Calculated properties

a-InGaZnO₄ obtained at a quenching rate of 3 K ps⁻¹, O atom (neighbours Ga at 1.84 Å (which has 4 O), Zn at 1.94 Å (4 O), In at 2.14 Å (6 O); 3.08 Å from the defect) at an O vacancy (charge +2; the missing O was bonded to 1 Ga and 2 Zn; nearest metals Ga at 2.0 Å, Zn at 2.1 Å, Zn at 2.7 Å, Ga at 3.1 Å and Ga at 3.1 Å), broadening width 1 eV, energies corrected to reproduce the experimental peak in ZnO; r²SCAN with a full core hole (remark: such values missed their lab check; a learned potential made the glass; the structure isn't a minimum in HSE06; includes a lasting rearrangement of the glass); onset energy of the oxygen K-edge NEXAFS spectrum at the 0.25 Mb level 532.10 eV; absorption-weighted mean photon energy ⟨E⟩ at the O K edge from 528 to 548 eV 538.49 eV; O K-edge NEXAFS peak position (1st of 3) 534.5 eV; photon energy of O K-edge absorption peak 2 of 3 541.8 eV; O K-edge XANES peak position (peak 3 of 3) 546.8 eV